First-principles data

gaseous TaF, name: tantalum monofluoride
functional: ωB97M-V//ωB97X-D3(BJ)
cation energy change on optimisation from the neutral molecule's geometry: -0.05 eV
E(anion, optimized) − E(anion, neutral geometry): -0.08 eV

bulk ZnF2 (P42/mnm), etch reaction ZnF2(s) + 2 NH3(g) → ZnF2(NH3)2(g)
functional: r²SCAN+rVV10
overall energy of reaction per atom etched: 1.01 eV

amorphous SiO2 with 4.1 OH groups/nm², C atom (in C5H9N2, which has no bond to the surface; bonded to H, C and N; one of 2 alike) of reacted 1,3-dimethylimidazol-2-ylidene (turned into C5H9N2 (with H from the slab, with no bond to the surface)), coverage 0.69 × 10¹⁴ cm⁻²
functional: r²SCAN+rVV10
remark: one small patch, and a learned potential made the glass; the surface is metastable, as it has a lower form; other products may be lower
internuclear distance of the carbon-hydrogen bond: 1.08 angstrom
C–C bond length: 1.36 angstrom
internuclear distance of the carbon-nitrogen bond: 1.38 angstrom
perpendicular height above the outermost heavy atom of the adsorbate-free substrate: -0.2 angstrom

AlN, hafnium–oxygen defect pair (Hf_Al–O_N), charge-state-specific ground-state geometry
functional: r²SCAN
remark: not checked against measurements
relaxation volume at charge +1, Fermi level at the top of the valence band: 8.5 Å^3
trace of the relaxation volume tensor for q = +1, EF at the CBM: 15.3 Å^3
slope of defect formation energy vs. (001) biaxial tensile strain, charge state +1, Fermi level at VBM: -98 meV/%
dE_f/dε for uniaxial stress ∥ [100] (ε > 0 in tension, q = +1, EF = E_VBM, min. over orientations): -48 meV/%
strain coefficient of the formation energy (tension positive) for uniaxial loading along [100] with free lateral relaxation, most positive over orientations, charge +1, Fermi level at EV: -18 meV/%

wurtzite-structure ZnO with 8.33% of its cation sites occupied by Be, (0001) epitaxial film, -2% biaxial strain, alloy modeled by one Zn44Be4O48 SQS
functional: r²SCAN+rVV10
remark: not checked against measurements
stiffened longitudinal acoustic velocity along c: 7.06 km s⁻¹

β-Ga2O3 (C2/m), vacancy–hydrogen defect pair (V_O–H_i), charge +1, at a 3-fold site of O, Cs symmetry, local vibrational mode: the only one, mainly a stretch of Ga-H
functional: RPBE at r²SCAN's lattice
remark: the H fills the vacancy
ν_harm: 1622 cm-1

In-Zn-O in the amorphous phase (In:Zn at. ratio 1:1), O atom (neighbours Zn at 2.06 Å (which has 4 O), Zn at 2.07 Å (5 O), In at 2.07 Å (5 O), In at 2.19 Å (5 O); 2.52 Å from the defect) at an O vacancy (charge +2; the missing O was bonded to 3 In and 1 Zn; nearest metals Zn at 2.1 Å, In at 2.4 Å, In at 2.6 Å, In at 2.7 Å and Zn at 2.8 Å)
functional: LAK with a full core hole on r²SCAN geometries
remark: such values missed their lab check; a learned potential made the glass
defect-induced shift of the same atom's O K-edge onset: -0.45 eV
O K-edge NEXAFS centroid shift referenced to the same atom without the defect: -0.14 eV

gaseous AsH(tBu)⁻, singlet, anion of: (tert-butyl)hydridoarsenic
functional: ωB97X-D3(BJ)
r(As-H) (center to ligand): 1.539 angstrom
r(As-C) (center to ligand): 2.020 angstrom
θ_C-As-H: 94 degrees

a-InGaZnO4 model prepared by cooling at 3 K/ps, O atom (neighbours Ga at 1.83 Å (which has 5 O), Zn at 2.03 Å (4 O), In at 2.14 Å (6 O), In at 2.25 Å (5 O); 3.19 Å from the defect) at an O vacancy (charge 0; the missing O was bonded to 2 In and 1 Ga; nearest metals Ga at 1.6 Å, In at 1.8 Å, In at 2.4 Å, Ga at 3.3 Å and Zn at 3.4 Å), 1 eV line broadening, absolute energy scale set by the measured peak of ZnO
functional: LAK with a full core hole on r²SCAN geometries
remark: such values missed their lab check; a learned potential made the glass
X-ray absorption onset E_onset at the O K edge (0.25 Mb criterion): 532.26 eV
centroid energy of the O K-edge absorption spectrum between 528 and 548 eV: 538.77 eV
O K-edge XAS peak position (1st of 2 peaks): 534.9 eV
position of the 2nd of 2 oxygen K-edge absorption peaks: 540.4 eV

Si (Fd-3m), Si-site As impurity at the 90-degree Shockley partial dislocation, Burgers vector 1/6⟨112⟩, line along ⟨110⟩, glide plane (111), core structure: glide set, with the double-period reconstruction, one defect per 15.4 Å of line
functional: r²SCAN
remark: this method missed its lab check
defect–dislocation interaction energy at defect charge q = +1, with attraction counted as positive: 0.15 eV

H2PO4⁻-mediated Si–O bond scission in the SiO2 model cluster Si(OH)2F-OSiH3 in water, extra explicit waters: 3, etchant: 1 M, mechanism: associative
functional: ωB97M-V/SMD//B3LYP-D4
remark: this method missed its lab check; the change with temperature is unreliable
ΔG‡ at 80 °C (maximum rise in G from the reactants or any prior minimum): 55.6 kJ/mol
log10 of the pseudo-first-order Eyring rate constant per bond in s⁻¹ at 80 °C and 1 mol/L etchant: 4.6
ΔG‡ at 160 °C (maximum rise in G from the reactants or any prior minimum): 71.7 kJ/mol
log10 of the pseudo-first-order Eyring rate constant per bond in s⁻¹ at 160 °C and 1 mol/L etchant: 4.3

m-ZrO2, interstitial nitrogen atom (N_i)
functional: r²SCAN with HSE06 band edges
remark: a lower state may be missing; the host's gap may be too narrow
(3+/2+) thermodynamic transition level above the valence band edge: 1.05 eV
(3+/2+) thermodynamic transition level below the conduction band edge: 4.15 eV
(2+/1+) thermodynamic transition level above the valence band edge: 1.96 eV
(2+/1+) thermodynamic transition level below the conduction band edge: 3.25 eV

free pair of neutral calcium and arsenic atoms, lowest-energy state found, with respect to the isolated atoms
functional: scalar-relativistic ωB97M-V
remark: not checked against measurements
E_int at R = 0.5 Å: 1211.9 eV
E_int at R = 0.6 Å: 667.8 eV
E_int at R = 0.7 Å: 404.4 eV
E_int at R = 0.8 Å: 261.3 eV
E_int at R = 0.9 Å: 172.7 eV
E_int at R = 1 Å: 114.3 eV

C2 adsorbed on Mo/Si-terminated tetragonal MoSi2(110)
functional: rev-vdW-DF2
remark: this method missed its lab check
ΔE_form (ref. CH4(g) and H2(g)): 3.11 eV

CuAu-ordered GaAlAs2 (P-4m2), zirconium substitutional on gallium (Zr_Ga), atomically ordered alloy
functional: HSE06
remark: this method missed its lab check
highest thermodynamically stable charge state: 1 e
lowest charge state that is stable: 0.00 e

Si-terminated bare CoSi2(111) surface (outermost trilayer Si-Co-Si), N atom (bonded to 2 C and Ta; N-C 1.45 to 1.46 Å, N-Ta 1.98 Å) of intact adsorbed Ta(NMe2)5, coverage 0.91 × 10¹⁴ cm⁻²
functional: r²SCAN ΔSCF on r²SCAN+rVV10 geometries
remark: not checked against measurements; at best metastable, as a reacted form is lower
initial-state part of the N 1s shift (relative to N bonded to 2 C and Ta in gaseous Ta(NMe2)5, 1.45, 1.45 and 1.98 Å from its heavy neighbours, after adding the adsorbate-free surface's work function): 2.27 eV

MoH2 adsorbed on Mo(110)
functional: rev-vdW-DF2
remark: this method missed its lab check
formation energy using bulk molybdenum and the gas-phase H2 molecule as references: -0.13 eV

Al(N(CH3)2)2Cp adsorbed on Al-terminated RuAl(100)
functional: optB88-vdW//rev-vdW-DF2
remark: the same calculation in rev-vdW-DF2 missed its lab check on binding energies
Gibbs free energy change on adsorption (harmonic) at 200 °C and 10 Pa: -1.49 eV
Gibbs free energy change on adsorption (harmonic) at 300 °C and 10 Pa: -1.13 eV
Gibbs free energy change on adsorption (harmonic) at 400 °C and 10 Pa: -0.77 eV

electron-impact ion-pair formation of Ba⁺ and S⁻ from gas-phase BaS
functional: ωB97M-V//ωB97X-D3(BJ)
remark: not checked against measurements
thermodynamic energy threshold E_thr at 0 K: 7.42 eV

polar Pca2₁ HfO2 containing Mg on 3.12% of cation sites together with compensating O-site vacancies on 1.56% of O sites, (001) epitaxial film, +2% biaxial strain, alloy modeled by one Hf31MgO63 SQS
functional: HSE06 on r²SCAN+rVV10 geometries
remark: not checked against measurements
computed bandgap (counting any defect levels): 5.35 eV

single Cl2 molecule on freestanding ML h-BN with one O-substituted nanopore (central N + 3 nearest neighbors removed, 6 edge atoms replaced), physically adsorbed
functional: HSE06-D3(BJ) on r²SCAN+rVV10 geometries
computed band gap at Γ for a periodic sheet of 68 atoms: 4.10 eV

α-PbO2-type TiO2 with 4 Sc for Ti and 4 Sb for Ti in 8 formula units, lowest arrangement found, stress-free
functional: HSE06 on r²SCAN+rVV10 geometries
remark: the same calculation in r2SCAN+rVV10 missed its lab check; these methods wrongly put other TiO2 phases below rutile; the α-PbO2-type cell's phonons weren't tested
energy with the rutile phase taken as zero: -7.8 meV per formula unit

amorphous GaF3, reaction Ga(hfac)* + 2 F* → Ga vacancy + GaF2(hfac)(g) at a top Ga atom (originally bonded to 5 F), 1.39 nm² surface cell
functional: HSE06-D3(BJ)//r²SCAN+rVV10
remark: not checked against measurements; one site of one small amorphous model
E_des of the etch product: 2.61 eV

the reaction SiFN(CH3)2* → SiN(CH3)2* + F* on Si-terminated MnP-type RhSi(011) (axes b < a < c)
functional: RPBE//rev-vdW-DF2
remark: not checked against measurements
reaction energy for separately adsorbed reactants and products: 0.39 eV

polar orthorhombic (Pca21) ZrO2 with Mg on 3.12% of the cation sites and compensating vacancies on 1.56% of the O sites, (111) film at -1% biaxial strain, one quasi-random Zr31MgO63 cell, single domain, axis 1 the long one and 3 along the polarization as counted from fluorite
functional: r²SCAN+rVV10
remark: not checked against measurements
elastic tensor component C44: 83 GPa
elastic tensor component C55: 85 GPa
elastic tensor component C66: 120 GPa

gaseous ReOF⁻, anion of: fluorooxorhenium
functional: ωB97M-V//ωB97X-D3(BJ)
ground state multiplicity M: 2

bixbyite In2O3 (Ia-3), interstitial fluorine atom (F_i), charge-state-specific ground-state geometry
functional: DD-r²SCAN
remark: the same atoms are lower as another defect; the supercell may bias an open shell's anisotropy; not checked against measurements
lowest (most negative or least positive) strain derivative of the formation energy among defect orientations, (001) biaxial tension, charge state +1, Fermi level at the valence band maximum: -189 meV/%
biaxial strain coefficient of the defect formation energy ((001) plane, tensile positive), highest value over all orientations, charge state +1, Fermi energy at the valence-band edge: -32 meV/%
dE_f/dε for uniaxial stress ∥ [110] (ε > 0 in tension, q = +1, EF = E_VBM, min. over orientations): -84 meV/%
strain coefficient of the formation energy (tension positive) for uniaxial loading along [110] with free lateral relaxation, most positive over orientations, charge +1, Fermi level at EV: 6 meV/%

aqueous conversion of [Ni(C2H4NO2)(OH)(H2O)3] (octahedral, triplet, ligand bound by 1 amine N and 1 carboxyl O) to [Ni(C2H4NO2)(OH)(H2O)4] (octahedral, triplet, ligand bound by 1 amine N), balanced by liquid water; ligand, in any protonation state: glycinate
functional: PBE0-D3(BJ)/SMD//B3LYP-D4 with no outer waters
remark: not checked against measurements
standard Gibbs energy change at 25 °C: 29.6 kJ/mol

a-Al2O3, one H2 molecule
functional: r²SCAN+rVV10
remark: not checked against measurements; a learned potential made the glass
overall permeation barrier along the optimal minimum-energy path (MEP) through the glass, referenced to the isolated gas species (5-cell median): 2.03 eV
gas permeation activation barrier with zero-point vibrational energy (free gas to the highest point on the easiest path through the amorphous matrix, median for 5 cells): 2.25 eV
median diffusion activation energy ED (5 cells, maximum along the most favourable pathway through the glass, measured from the most stable site): 1.86 eV
migration energy Em including zero-point energy (highest point of the easiest path across the glass, relative to the most stable site, 5-cell median): 1.95 eV

decomposition of the HCl adsorbate to Cl and H adatoms on silicon-terminated Mo3Si(110)
functional: RPBE//rev-vdW-DF2
remark: not checked against measurements
reaction energy for separately adsorbed reactants and products: -0.72 eV

gaseous SiH3(OiPr), name: isopropoxysilane
functional: binary-encounter-Bethe (BEB) theory on Hartree-Fock orbitals with an ωB97M-V threshold
remark: not checked against measurements
peak total electron-impact ionisation cross-section: 13.1 Å²
energy of the electron-impact ionisation cross-section maximum: 76 eV

gas-phase reaction MgH2 + NH3 → MgH(NH2) + H2
functional: transition-state theory on CCSD(T)//PBE0-D3(BJ)
remark: not checked against measurements; the barrier from the reactants' complex may be much higher
lg(k′/s⁻¹) at 200 °C and 100 Pa coreactant partial pressure, pseudo-first-order: 2.6
lg(k′/s⁻¹) at 300 °C and 100 Pa coreactant partial pressure, pseudo-first-order: 2.9
lg(k′/s⁻¹) at 400 °C and 100 Pa coreactant partial pressure, pseudo-first-order: 3.1